DFT results

According to LDA on r²SCAN+rVV10 geometries, an unsupported (011) nanosheet comprising 12 cationic layers of orthorhombic Pca21-Hf0.5Zr0.5O2 (polar axis c, Hf and Zr in alternate planes, with 1 × (OH⁻ added on the positive face and H⁺ added on the negative face) per 37 Å² cell) (remark: not checked against measurements; sensitive to the arrangement of H) has a vacuum-level shift on going from the negatively to the positively polarised face of 1.16 eV.

According to optB88-vdW//rev-vdW-DF2, TiI on a C54 TiSi2(131) surface terminated by both Si and Ti atoms (indexed with a < b < c) (remark: the same calculation in rev-vdW-DF2 missed its lab check) has a formation energy (reference species: Ti(s), HI(g), H2(g)) of -2.56 eV.

According to BEEF-vdW on rescaled rev-vdW-DF2 geometries, the Si-terminated TaSi2(10-12) slab with O substituted at one Si site 1.9 Å below the surface (O relaxes off the site) (remark: the same calculation in rev-vdW-DF2 missed its lab check on pure metals) has a formation energy of substitutional O on the Si site relative to H2O(g) − H2(g) and Si(s) of 1.58 eV and an impurity segregation energy, E(this site) − E(same site type 4.2 Å deep) of -1.30 eV.

According to TASK on r²SCAN geometries, Ga-doped 4H-SiC (P6₃mc, 0.781% of Si sites substituted, 3.8×10²⁰ cm⁻³) (periodic array of neutral dopants, site beside 4 C (hexagonal), at the undoped r2SCAN lattice, site symmetry 3m, no spin-orbit coupling) (remark: not checked against measurements; another form is close in energy, and other methods may prefer it) has a distance of E_F below the VB edge (undoped host, equal number of holes, jellium countercharge) of 0.087 eV.

According to HSE06 on r²SCAN geometries, an O atom (bonded to 1 Ga and 3 Zn; 2.64 Å from the defect) at an O vacancy holding one H (charge -1; as H on metal; the missing O was bonded to 1 In, 1 Ga and 2 Zn; nearest metals Zn at 1.6 Å, In at 2.0 Å, In at 2.2 Å, Zn at 2.3 Å and Ga at 3.0 Å) in a-InGaZnO (In:Ga:Zn = 4:2:3) (remark: such values missed their lab check; a learned potential made the glass; it may ionize in a larger cell; metals trap two of the electrons, and in HSE06 such forms are almost never as stable as charge +1) has a ¹⁷O quadrupolar coupling constant C_Q of 3.95 MHz.

According to r²SCAN+rVV10 on rescaled rev-vdW-DF2 geometries, migration of the C atom from a deeper site toward the Al-terminated (100) surface of RuAl (1.4 C atoms/nm², from its most stable site up to 2.15 Å deep to that on the surface) (remark: not checked against measurements) has an energy barrier for the entire pathway, neglecting zero-point vibrational energy of 1.13 eV.

At the r2SCAN level, a Ta interstitial defect in baddeleyite-type HfO2 (net spin 1 μB at charge -2 and 0 μB at charge -3) (remark: one charge is never the lowest (negative U); one charge would lose its carrier to a band; this method missed its lab check) shows a transition level ε(2−/3−) measured from the VBM of 4.74 eV and a transition level ε(2−/3−) measured down from the CBM of -0.15 eV.

According to optB88-vdW//rev-vdW-DF2, Br atom transfer from adsorbed SiBr2Cl2 to the Si-terminated NbSi2(10-12) surface, leaving SiBrCl2* (remark: the same calculation in rev-vdW-DF2 missed its lab check) has a forward barrier E_a,fwd, referenced to the adsorbed reactant of 0.35 eV and a TS energy vs. gas-phase reactant of -0.23 eV.

According to ωB97M-V//PBE0-D3(BJ), the gas-phase reaction IrCp(C2H4)(CO) → IrCp(CO) + C2H4 (remark: not checked against measurements; a ground state's spin is unsure) has a BDE_298 of 246.9 kJ mol⁻¹, a ΔG_rxn at 298 K and 1 bar of 193 kJ mol⁻¹, a ΔG_rxn at 500 K and 1 bar of 156 kJ mol⁻¹ and a ΔG_rxn at 700 K and 1 bar of 120 kJ mol⁻¹.

At the rev-vdW-DF2 level, SiFI adsorbed on the Co/Si-terminated CoSi(100) surface shows a Bader charge on the adsorbate (net) of 0.03 e, a work function change upon adsorption at one adsorbate per 1.17 nm² of 0.21 eV and a top harmonic vibrational frequency of the adsorbed species of 803 cm⁻¹.

According to PBE0-D3(BJ), the gas-phase reaction SiH3(OtBu) → SiH3 + OtBu (remark: not checked against measurements) has a BDE_298 of 436.1 kJ mol⁻¹ and a ΔrS(298 K, 1 bar) of 163 J/(mol K).

According to r²SCAN+rVV10, wurtzite Al0.83Sc0.17N containing 16.7 at.% lutetium relative to total cations (stress-free, one quasi-random Al32Sc8Lu8N48 cell, single domain) has an e33^clamped-ion of -0.49 C/m2, an ion-relaxation contribution to e33 of 2.77 C/m2 and a frozen-ion elastic constant C33 of 368 GPa.

At the ωB97X-D3(BJ) level, the transition state for the gas-phase ligand-exchange reaction WBr5 + Si2H6 → WHBr4 + SiH3SiH2Br (doublet path) shows a r_Si–Br (forming bond) of 2.50 Å and a Mayer bond order of the incipient Si···Br bond of 0.62.

At the transition-state theory on CCSD(T)//PBE0-D3(BJ) level, the gas-phase reaction In(OMe)3 + NH3 → In(NH2)(OMe)2 + MeOH (remark: not checked against measurements; the saddle lies below the separated products; the reactants first form a complex; the barrier from the reactants' complex may be much higher) shows a base-10 logarithm of the per-molecule reaction rate in s⁻¹ at 200 °C and p(co-reactant) = 100 Pa of 6.8, a base-10 logarithm of the per-molecule reaction rate in s⁻¹ at 300 °C and p(co-reactant) = 100 Pa of 6.1 and a base-10 logarithm of the per-molecule reaction rate in s⁻¹ at 400 °C and p(co-reactant) = 100 Pa of 5.6.

According to LC-ωPBE-D3(BJ)/SMD//B3LYP-D4, the aqueous cleavage of the Si-O bond of Si(CH2Cl)(OH)2-OSiH3 (a cluster model of a low-k film or a silane's monolayer) by HF (3 further explicit waters, etchant at 1 mol/L, associative path) (remark: this method missed its lab check) has an overall free-energy barrier ΔG‡ (25 °C, largest climb from the reactants or any earlier minimum) of 56.3 kJ mol⁻¹ and a lg(k/s⁻¹) per bond from Eyring theory at 25 °C and c(etchant) = 1 mol/L of 2.9.

At the transition-state theory on r²SCAN+rVV10 level, the reaction OH* + AcOH → OAc* + H2O (AcOH = acetic acid) on amorphous SiO2 surface with an OH density of 4.1 nm⁻² (1.45 nm² cell, gas at 10 Pa) (remark: this method missed its lab check on sticking probabilities; one patch of a glass that a learned potential made; the slab has a lower form) shows a log10 of the net rate per site in s⁻¹ at 150 °C, for this reaction in the absence of competing ones of -0.9, a log10 of the net rate per site in s⁻¹ at 250 °C, for this reaction in the absence of competing ones of -1.0, a log10 of the net rate per site in s⁻¹ at 350 °C, for this reaction in the absence of competing ones of -1.0 and a log10 of the net rate per site in s⁻¹ at 450 °C, for this reaction in the absence of competing ones of -1.0.